First-principles data

When an O atom occupying an As lattice site (O_As) in AlAs (charge state +1, C_3v symmetry) is calculated with PBEsol at r2SCAN's lattice (remark: the structure may be metastable in r2SCAN), the O–Al separation averaged over 3 neighbours of the defect's oxygen atom (64-site supercell, single-k-point sampling) is 1.931 Å.